Relaxed structures from a DFT study of the reaction SiH2I2* → SiHI2* + H* on Si-terminated CoSi2(111) precovered with 2.7 Me-amd per nm²

They can include metastable forms and reference structures, such as a clean host or a free molecule. Learned potentials proposed many of the starting structures, and made any amorphous part.

A slab (C16Co48H36N8Si96), relaxed in rev-vdW-DF2 with the first 72 atoms held:
204
Lattice="13.1029 0 0 -6.5515 11.3475 0 0 0 30" pbc="T T F"
Si 4.368 0 6
Si 10.919 0 6
Si 1.092 1.891 6
Si 7.643 1.891 6
Si -2.184 3.783 6
Si 4.368 3.783 6
Si 1.092 5.674 6
Si 7.643 5.674 6
Si -2.184 7.565 6
Si 4.368 7.565 6
Si -5.46 9.456 6
Si 1.092 9.456 6
Co 2.184 0 6.772
Co 8.735 0 6.772
Co -1.092 1.891 6.772
Co 5.46 1.891 6.772
Co 2.184 3.783 6.772
Co 8.735 3.783 6.772
Co -1.092 5.674 6.772
Co 5.459 5.674 6.772
Co -4.368 7.565 6.772
Co 2.184 7.565 6.772
Co -1.092 9.456 6.772
Co 5.459 9.456 6.772
Si 0 0 7.544
Si 6.551 0 7.544
Si 3.276 1.891 7.544
Si 9.827 1.891 7.544
Si 0 3.783 7.544
Si 6.551 3.783 7.544
Si -3.276 5.674 7.544
Si 3.276 5.674 7.544
Si 0 7.565 7.544
Si 6.551 7.565 7.544
Si -3.276 9.456 7.544
Si 3.276 9.456 7.544
Si 2.184 0 9.088
Si 8.735 0 9.088
Si -1.092 1.891 9.088
Si 5.46 1.891 9.088
Si 2.184 3.783 9.088
Si 8.735 3.783 9.088
Si -1.092 5.674 9.088
Si 5.459 5.674 9.088
Si -4.368 7.565 9.088
Si 2.184 7.565 9.088
Si -1.092 9.456 9.088
Si 5.459 9.456 9.088
Co 0 0 9.861
Co 6.551 0 9.861
Co 3.276 1.891 9.861
Co 9.827 1.891 9.861
Co 0 3.783 9.861
Co 6.551 3.783 9.861
Co -3.276 5.674 9.861
Co 3.276 5.674 9.861
Co 0 7.565 9.861
Co 6.551 7.565 9.861
Co -3.276 9.456 9.861
Co 3.276 9.456 9.861
Si 4.368 0 10.633
Si 10.919 0 10.633
Si 1.092 1.891 10.633
Si 7.643 1.891 10.633
Si -2.184 3.783 10.633
Si 4.368 3.783 10.633
Si 1.092 5.674 10.633
Si 7.643 5.674 10.633
Si -2.184 7.565 10.633
Si 4.368 7.565 10.633
Si -5.46 9.456 10.633
Si 1.092 9.456 10.633
Si 0.013 0.012 12.168
Si 3.291 1.906 12.175
Si 9.842 1.915 12.17
Si 0.027 3.794 12.181
Si 6.539 3.794 12.162
Si 3.246 5.684 12.179
Si 9.797 5.675 12.172
Si 0.001 7.563 12.168
Si 6.526 7.591 12.185
Si -3.261 9.443 12.177
Si 3.275 9.42 12.177
Si -0.011 11.324 12.181
Co 7.641 1.898 12.895
Co 7.592 5.694 12.946
Co -2.175 7.532 12.938
Co -5.44 9.491 12.939
Co 4.363 11.337 12.892
Co 1.115 1.88 12.974
Co -2.162 3.818 12.952
Co 4.372 3.815 12.958
Co 1.073 5.712 13.01
Co 4.346 7.53 13.019
Co 1.102 9.426 12.966
Co -2.206 11.34 12.965
Si 8.736 0.001 13.629
Si -1.09 1.894 13.63
Si 5.464 1.897 13.64
Si 8.726 3.79 13.628
Si 2.185 3.791 13.674
Si 8.725 7.571 13.658
Si -1.093 9.448 13.682
Si 5.456 9.461 13.657
Si 2.198 0.01 13.794
Si -1.09 5.672 13.789
Si 5.444 5.672 13.808
Si 2.18 7.567 13.83
Si 10.906 0.005 15.172
Si 7.659 1.889 15.19
Si 7.576 5.645 15.233
Si -2.187 7.517 15.21
Si -5.436 9.515 15.223
Si 4.343 0.017 15.283
Si 1.143 1.839 15.303
Si -2.129 3.798 15.263
Si 4.407 3.787 15.268
Si 1.05 5.685 15.322
Si 4.342 7.541 15.333
Si 1.131 9.467 15.273
Co 8.745 0.02 15.908
Co -1.065 1.873 15.892
Co 5.479 1.891 15.906
Co 2.181 3.779 15.943
Co 8.768 3.776 15.891
Co 5.455 9.453 15.938
Co 8.729 7.559 15.954
Co -1.092 9.459 15.982
Co 5.484 5.65 16.348
Co -1.106 5.699 16.332
Co -4.356 11.321 16.339
Co 2.191 7.568 16.356
Si 9.702 5.652 16.547
Si 6.607 7.652 16.528
Si 6.573 0.027 16.62
Si 9.855 1.889 16.568
Si 3.245 5.568 16.596
Si -0.05 7.658 16.577
Si -3.22 9.361 16.556
Si 6.436 11.341 16.6
Si 3.323 1.942 16.709
Si 0.016 3.727 16.697
Si 6.621 3.691 16.679
Si 3.31 9.548 16.694
N -1.494 5.639 18.329
H 1.197 5.679 18.436
N 5.73 5.816 18.367
H -2.173 7.625 18.407
N 2.028 7.602 18.391
H 4.583 7.56 18.422
H 7.59 9.442 18.367
N -4.305 11.161 18.362
N 3.348 1.829 18.534
N -0.348 3.644 18.498
N 6.853 3.813 18.486
N 3.129 9.619 18.514
H 0.764 1.902 18.648
H 7.626 1.884 18.56
H 4.313 11.328 18.562
H 4.039 3.783 18.653
C 2.859 0.717 19.116
C -1.133 4.585 19.054
C 6.43 4.942 19.081
C 1.498 6.464 19.136
C -2.119 6.745 19.06
C 5.176 6.949 19.105
C 2.441 8.634 19.118
C -4.921 10.039 19.072
C 7.566 2.772 19.207
C 0.094 2.498 19.275
C 3.839 2.941 19.33
C 3.691 10.739 19.253
H -3.152 6.512 19.38
H 8.599 3.073 19.459
H 5.96 7.602 19.533
H -4.167 9.367 19.525
H -0.748 1.842 19.564
H 9.46 0.062 19.651
H 2.267 6.03 19.806
H 0.623 6.734 19.751
H 4.774 2.695 19.859
H 4.523 6.608 19.931
H -5.602 10.391 19.87
H -1.529 7.023 19.953
H 7.034 2.478 20.13
H 3.085 3.277 20.065
H 4.338 10.395 20.079
H 0.639 2.81 20.184
C -1.556 4.427 20.492
C 6.74 5.196 20.533
C 2.994 0.527 20.605
C 2.171 8.695 20.598
H -1.706 3.368 20.738
H -2.49 4.964 20.692
H 7.144 6.211 20.661
H 1.099 8.535 20.793
H -3.243 10.847 20.831
H 7.473 4.483 20.922
H 3.728 1.215 21.035
H 2.456 9.661 21.026
H 2.03 0.691 21.116
H 2.718 7.904 21.136
H -0.787 4.821 21.18
H 5.831 5.131 21.154
